crystal; system; theory; remark; result
the reaction SiI* + H* → HI* + Si* on Si/Ti-terminated Ti5Si3(0001); -; r2SCAN+rVV10//rev-vdW-DF2; "not checked against measurements; run without spin, with rev-vdW-DF2's change with spin added; the program warned about an electronic state"; reaction energy E_rxn, non-interacting separate adsorbates 2.18 eV
reaction Zr(N(CH3)2)3* → Zr(N(CH3)2)2* + N(CH3)2* on Al-terminated D023-ZrAl3(110); -; RPBE//rev-vdW-DF2; this method puts whole depositions too far uphill; reaction energy E_rxn, non-interacting separate adsorbates -0.57 eV
PF3* → PF2* + F* on the Al-terminated Ni2Al3(10-11) surface; -; r2SCAN+rVV10//rev-vdW-DF2; "not checked against measurements; an adsorbate has partly split"; reaction energy E_rxn, non-interacting separate adsorbates -0.87 eV
otherwise adsorbate-free Ge(001)-(2×1); "reaction Si2H5* → SiH(SiH3)* + H* (decomposition of an adsorbed fragment; the group's H moves to a surface Ge atom that is bonded to its site, and its Si atom bonds to a surface Ge atom that is bonded to its site) at neighbouring atoms of two dimers in one row (Ge-Si2H5 and Ge-H), 2.56 nm² supercell"; HSE06-D3(BJ)//r2SCAN+rVV10; not checked against measurements; E_rxn to the product, at the best site located -0.01 eV
decomposition of adsorbed CHCHCCCH to adsorbed C2H2 and adsorbed CHCC on Co/Si-terminated CoSi2(110); -; rev-vdW-DF2; "not checked against measurements; the surface itself rearranges"; reaction energy E_rxn, non-interacting separate adsorbates 0.16 eV
AlN(10-10), with one OH on each top Al and one H on each top N; reaction O-H* + Ti(NMe2)4 → O-Ti(NMe2)3* + HNMe2 (first ligand exchange), 0.93 nm² cell; rev-vdW-DF2//r2SCAN+rVV10; "not checked against measurements; other bonds change too"; "E_rxn (separated products vs. separated reactants) -1.24 eV; E_rxn with the gaseous product still adsorbed, relative to the separated reactants -1.22 eV; desorption energy of the gas-phase product -0.02 eV"
the reaction CH3CCH* + O* → CH2CCH* + OH* on Ir(100); -; rev-vdW-DF2; not checked against measurements; reaction energy E_rxn, non-interacting separate adsorbates -0.18 eV
reaction Ru(chd)(CO)3* + O* → Ru(CO)3* + cyclo[CH(O)CH2CH2CHCHCH]* on Ru(10-11); chd: 1,3-cyclohexadiene; r2SCAN+rVV10//rev-vdW-DF2; "this method puts whole depositions too far uphill; a ligand is bound by another atom than usual"; reaction energy E_rxn, non-interacting separate adsorbates 0.67 eV
decomposition of CH2OH* into CHOH* and H* over the Mo/Si-terminated (110) facet of MoSi2 in its tetragonal phase; -; r2SCAN+rVV10//rev-vdW-DF2; not checked against measurements; reaction energy E_rxn, non-interacting separate adsorbates 0.15 eV
borosilicate glass with four B to 15 Si (modelled as Si30B8O72); reaction Si-O + HCl → Si-Cl + H-O of one molecule with one Si-O bond, mean over 3 typical bonds; PBE0-D3(BJ) on r2SCAN+rVV10 geometries; "the same calculation in r2SCAN+rVV10 missed its lab check on reaction energies; the glass is a bond-switching model"; reaction energy relative to the gas-phase molecule and the pristine glass (negative = exothermic) 0.94 eV
Mo(NH2)(PF3)2* → Mo(NH2)(PF3)* + PF3* on the Mo/N-terminated β-Mo2N(001) surface; -; r2SCAN+rVV10//rev-vdW-DF2; this method puts whole depositions too far uphill; reaction energy E_rxn, non-interacting separate adsorbates 0.16 eV
H2O2* → 2 OH* step on Rh(111) bearing an adlayer of 3.0 CH2CHCH2/nm²; supercell area of 1.01 nm²; optB88-vdW//rev-vdW-DF2; not checked against measurements; reaction energy E_rxn, non-interacting separate adsorbates -2.73 eV